Simulation summary

## second reaction intermediate for cleaving the Si–Ge bond of Si(GeH3)2(OH)–GeH3 (a cluster representing SiGe) with OH⁻ and N(CH3)4⁺ in water, 3 further explicit waters, etchant at 1 mol/L, its parts already together, associative path; at this point: with the bond broken and a new group on the center
B3LYP-D4/C-PCM results
silicon–germanium separation along the bond to the leaving group: 4.354 Å

## a-GaZnO (Ga:Zn = 1:2), O atom (bonded to 3 Ga; 2.73 Å from the defect) at an O vacancy (charge 0; the missing O was bonded to 1 Ga and 2 Zn; nearest metals Zn at 1.3 Å, Ga at 1.6 Å, Zn at 2.2 Å, Zn at 3.4 Å and Ga at 3.4 Å)
r²SCAN results
remark: such values missed their lab check; a learned potential made the glass
¹⁷O quadrupole coupling constant (C_Q): 4.91 MHz
quadrupolar asymmetry parameter ηQ: 0.50